Calculations on MnI2 [P-3m1] with r²SCAN+rVV10 yield a largest atom-resolved magnetic moment of 4.54 μ_B, a μ_0M_s of 0.00 T and an energy of the lowest non-ferromagnetic order relative to the ferromagnetic state of -4 meV per magnetic atom. In experiments on it, the ordered moment is 4.6 μB (CdI2 type, for Mn, helimagnetic phase).
Calculations on rhombohedral CdInSbTe [R3m] with r²SCAN+rVV10 yield a volume per atom of 34.7 A^3/atom.
Calculations on a (101) slab of olivine-type LiScSiO₄ with r2SCAN meta-GGA yield a surface energy per unit area of 1.16 J/m².
Calculations on triclinic Hf₁₅HgC₈N₈ [P1] with r2SCAN meta-GGA yield a volume per atom of 12.2 A^3/atom.
With r2SCAN meta-GGA, we obtain for γ-Ni₃₁Si₁₂ a r²SCAN ΔE_ads(O) of -0.59 eV and a r²SCAN adsorption energy difference ΔE_N* − ΔE_O* of -0.198 eV.
With r²SCAN+rVV10, we obtain for Sr4In2N [I41/amd] a K0 of 38 GPa.
Calculations on the (211) surface of L12 TaIr3 [Pm-3m] with r2SCAN meta-GGA yield a surface energy per unit area of 3.43 J/m².
Calculations on triclinic BeZn₇In₈P₈S₈ [P1] with HSE06 hybrid DFT yield a theoretical energy gap of 1.72 eV.
Calculations on trigonal Sc₆Zr₂N [P3̄m1] with r2SCAN meta-GGA yield a shear elastic modulus of 40 GPa and a tensile modulus of 102 GPa.
With DD-RSH-CAM, we obtain for CuAu-I ordered InGaAs₂ [P4̄m2] a theoretical Eg (DD-RSH-CAM) of 0.80 eV. In the lab, Ga0.5In0.5As (alloy, F-43m) shows a band gap of 0.81 eV.
Calculations on the (0001) surface of Zr3N [P63/mmc] with r2SCAN meta-GGA yield a surface energy per unit area of 1.85 J/m².
Calculations on the (110) surface of K2Pb2O3 [I213] with band alignment in G0W0 (on r²SCAN's bands) yield an ionization energy (G0W0) of 5.05 eV and an EA (G0W0) of 2.14 eV.